formula & case & theory & remark & result \\
\hline
bare Ru(0001) & reaction Ru(chd)(CO)3 → C9H7O3Ru* + H* (by C-H scission; Ru(chd)(CO)3 = tricarbonyl(1,3-cyclohexadiene)ruthenium) at a full inhibitor layer of 3-hexyne (bound by hexyne → C6H9* + ½ H2; 3.2 per nm²), 1.57 nm² cell & r2SCAN+rVV10 & an unconfirmed saddle; the inhibitors move aside, over an unknown barrier & reacting C···H separation at the transition state 1.83 Å; reacting H···Ru separation at the transition state 1.99 Å; reacting C···Ru separation at the transition state 2.63 Å \\
bare W(110) surface & reaction HfCp(NMe2)3 → C11H22HfN3* + H* (by C-H scission; HfCp(NMe2)3 = (cyclopentadienyl)tris(dimethylamido)hafnium) at a full inhibitor layer of acetylacetone (enol) (bound by Hacac → C5H7O2* + ½ H2; 2.7 per nm²), 1.48 nm² cell & r2SCAN+rVV10 & - & reacting C···H separation at the transition state 1.93 Å; reacting H···W separation at the transition state 1.90 Å; reacting C···W separation at the transition state 3.53 Å \\
bare Cu(111) & reaction Hf(NMe2)4 → C8H23HfN4* + H* (by C-H scission; Hf(NMe2)4 = tetrakis(dimethylamido)hafnium) at a full inhibitor layer of diethyl sulfide (bound by Et2S → C4H9S* + ½ H2; 2.7 per nm²), less one molecule per cell,, 1.48 nm² cell & r2SCAN+rVV10 & - & reacting C···H separation at the transition state 2.21 Å; reacting H···Cu separation at the transition state 1.65 Å; reacting C···Cu separation at the transition state 3.18 Å \\
bare Co(0001) & reaction CoCp2 → C10H9Co* + H* (by C-H scission; CoCp2 = bis(cyclopentadienyl)cobalt) at a full inhibitor layer of aniline (bound by aniline → C6H6N* + ½ H2; 2.0 per nm²), less one molecule per cell,, 1.47 nm² cell & r2SCAN+rVV10 & an unconfirmed saddle & reacting C···H separation at the transition state 1.46 Å; reacting H···Co separation at the transition state 1.55 Å; reacting C···Co separation at the transition state 1.92 Å \\
bare Mo(110) surface & reaction GaMe3 → C3H8Ga* + H* (by C-H scission; GaMe3 = trimethylgallium) at a full inhibitor layer of butanethiol (bound by BuSH → C4H9S* + ½ H2; 5.9 per nm²), less one molecule per cell,, 1.54 nm² cell & r2SCAN+rVV10 & - & reacting C···H separation at the transition state 1.38 Å; reacting H···Mo separation at the transition state 1.91 Å; reacting C···Mo separation at the transition state 2.21 Å \\